Simulation summary

At the r2SCAN+D3(BJ) level, InGaAlP3 (space group P3m1, trigonal) (uniaxially strained by +1.6% along [0001]) shows a calculated smallest direct gap of 1.559 eV.
According to PBE0, zinc-blende Si0.5Ge0.5 (at a pressure of 1.5 GPa) has a calculated smallest direct gap of 3.280 eV.